Boltzmann equation in r2SCAN, with K's mass set to 85 run on KMgBi (P4/nmm), temperature: 300, mass of: K, mass: 85.0 finished: κl,avg (300 K, BTE, r2SCAN, mass of one element modified) = 2.86 W/m-K, lattice thermal conductivity along the most conductive direction at room temperature (BTE, r2SCAN, atomic mass of one element changed) = 3.64 W/m-K, lattice thermal conductivity along the least conductive direction at room temperature (BTE, r2SCAN, one element's atomic mass modified) = 1.31 W/m-K, r2SCAN-BTE phonon thermal conductivity anisotropy factor (highest/lowest direction) at room temperature after changing the atomic mass of one element = 2.78, direction-averaged κL at room temperature without isotope scattering (r2SCAN phonon BTE, modified atomic mass for one element) = 2.93 W/m-K, mean relative phonon linewidth at room temperature (BTE, r2SCAN, one element's mass changed) = 1.25 %
Boltzmann equation in r2SCAN+rVV10, with Al's mass set to 69.7 run on FeAl2S4 (P-3m1), temperature: 300, mass of: Al, mass: 69.7 (remark: without scattering by spins) finished: κl,avg (300 K, BTE, r2SCAN, mass of one element modified) = 7.81 W/m-K, lattice thermal conductivity along the most conductive direction at room temperature (BTE, r2SCAN, atomic mass of one element changed) = 10.86 W/m-K, lattice thermal conductivity along the least conductive direction at room temperature (BTE, r2SCAN, one element's atomic mass modified) = 1.70 W/m-K, r2SCAN-BTE phonon thermal conductivity anisotropy factor (highest/lowest direction) at room temperature after changing the atomic mass of one element = 6.40, direction-averaged κL at room temperature without isotope scattering (r2SCAN phonon BTE, modified atomic mass for one element) = 7.85 W/m-K, a-axis lattice thermal conductivity κ_lat at room temperature with mass substitution on one element (r2SCAN, phonon BTE) = 10.86 W/m-K
Boltzmann equation in r2SCAN, with Zr's mass set to 178.5 run on painite (CaAl9ZrO15(BO3)), temperature: 300, mass of: Zr, mass: 178.5 finished: κl,avg (300 K, BTE, r2SCAN, mass of one element modified) = 5.40 W/m-K, lattice thermal conductivity along the most conductive direction at room temperature (BTE, r2SCAN, atomic mass of one element changed) = 7.15 W/m-K, lattice thermal conductivity along the least conductive direction at room temperature (BTE, r2SCAN, one element's atomic mass modified) = 4.52 W/m-K, r2SCAN-BTE phonon thermal conductivity anisotropy factor (highest/lowest direction) at room temperature after changing the atomic mass of one element = 1.58, direction-averaged κL at room temperature without isotope scattering (r2SCAN phonon BTE, modified atomic mass for one element) = 5.52 W/m-K, mean relative phonon linewidth at room temperature (BTE, r2SCAN, one element's mass changed) = 1.28 %
Boltzmann equation in r2SCAN, with S's mass set to 79 run on Zn3SeS2 (Cc), temperature: 300, mass of: S, mass: 79.0 finished: κl,avg (300 K, BTE, r2SCAN, mass of one element modified) = 18.92 W/m-K, lattice thermal conductivity along the most conductive direction at room temperature (BTE, r2SCAN, atomic mass of one element changed) = 19.99 W/m-K, lattice thermal conductivity along the least conductive direction at room temperature (BTE, r2SCAN, one element's atomic mass modified) = 18.00 W/m-K, r2SCAN-BTE phonon thermal conductivity anisotropy factor (highest/lowest direction) at room temperature after changing the atomic mass of one element = 1.11, direction-averaged κL at room temperature without isotope scattering (r2SCAN phonon BTE, modified atomic mass for one element) = 19.82 W/m-K, mean relative phonon linewidth at room temperature (BTE, r2SCAN, one element's mass changed) = 0.77 %
Boltzmann equation in r2SCAN, with K's mass set to 300 run on K2MnCr2S6 (C2/m), temperature: 300, mass of: K, mass: 300.0 (remark: without scattering by spins) finished: κl,avg (300 K, BTE, r2SCAN, mass of one element modified) = 5.38 W/m-K, lattice thermal conductivity along the most conductive direction at room temperature (BTE, r2SCAN, atomic mass of one element changed) = 7.75 W/m-K, lattice thermal conductivity along the least conductive direction at room temperature (BTE, r2SCAN, one element's atomic mass modified) = 1.24 W/m-K, r2SCAN-BTE phonon thermal conductivity anisotropy factor (highest/lowest direction) at room temperature after changing the atomic mass of one element = 6.26, direction-averaged κL at room temperature without isotope scattering (r2SCAN phonon BTE, modified atomic mass for one element) = 5.45 W/m-K, a-axis lattice thermal conductivity κ_lat at room temperature with mass substitution on one element (r2SCAN, phonon BTE) = 7.75 W/m-K
Boltzmann equation in r2SCAN, with Ba's mass set to 40.1 run on Ba2Hf7O16 (R-3), temperature: 300, mass of: Ba, mass: 40.1 finished: κl,avg (300 K, BTE, r2SCAN, mass of one element modified) = 3.98 W/m-K, lattice thermal conductivity along the most conductive direction at room temperature (BTE, r2SCAN, atomic mass of one element changed) = 4.92 W/m-K, lattice thermal conductivity along the least conductive direction at room temperature (BTE, r2SCAN, one element's atomic mass modified) = 3.52 W/m-K, r2SCAN-BTE phonon thermal conductivity anisotropy factor (highest/lowest direction) at room temperature after changing the atomic mass of one element = 1.40, direction-averaged κL at room temperature without isotope scattering (r2SCAN phonon BTE, modified atomic mass for one element) = 3.99 W/m-K, mean relative phonon linewidth at room temperature (BTE, r2SCAN, one element's mass changed) = 2.56 %
Boltzmann equation in r2SCAN, with O's mass set to 36 run on La2O2Te (I4/mmm), temperature: 300, mass of: O, mass: 36.0 finished: κl,avg (300 K, BTE, r2SCAN, mass of one element modified) = 7.35 W/m-K, lattice thermal conductivity along the most conductive direction at room temperature (BTE, r2SCAN, atomic mass of one element changed) = 9.26 W/m-K, lattice thermal conductivity along the least conductive direction at room temperature (BTE, r2SCAN, one element's atomic mass modified) = 3.53 W/m-K, r2SCAN-BTE phonon thermal conductivity anisotropy factor (highest/lowest direction) at room temperature after changing the atomic mass of one element = 2.62, direction-averaged κL at room temperature without isotope scattering (r2SCAN phonon BTE, modified atomic mass for one element) = 7.46 W/m-K, mean relative phonon linewidth at room temperature (BTE, r2SCAN, one element's mass changed) = 1.17 %
Boltzmann equation in r2SCAN+rVV10, with Si's mass set to 128 run on Sc2SiS (I41/amd), temperature: 300, grain: 20, mass of: Si, mass: 128.0 (remark: without scattering by electrons; metallic, and in good metals electrons carry most of the heat; the lattice part leaves out scattering by electrons, so may be too high) finished: κl,avg (300 K, BTE, r2SCAN, mass of one element modified) = 21.08 W/m-K, lattice thermal conductivity along the most conductive direction at room temperature (BTE, r2SCAN, atomic mass of one element changed) = 25.63 W/m-K, lattice thermal conductivity along the least conductive direction at room temperature (BTE, r2SCAN, one element's atomic mass modified) = 11.97 W/m-K, r2SCAN-BTE phonon thermal conductivity anisotropy factor (highest/lowest direction) at room temperature after changing the atomic mass of one element = 2.14, direction-averaged κL at room temperature without isotope scattering (r2SCAN phonon BTE, modified atomic mass for one element) = 22.05 W/m-K, a-axis lattice thermal conductivity κ_lat at room temperature with mass substitution on one element (r2SCAN, phonon BTE) = 25.63 W/m-K